DFT results

When an O vacancy with 2 neighboring O replaced by 2 N, near the a-HfO2/a-In2O3 interface (2.4 Å deep in a-In2O3, measured from interface 1) is calculated with HSE06 (remark: one site in one model; a lower structure may be missing; the defect moves or rebonds away from this site; an unsure charge correction; not checked against measurements), the passivation reaction energy (negative if exothermic) exchanging atoms with N2 molecules and O2 molecules, Fermi level at mid-gap of amorphous In2O3 is 3.78 eV.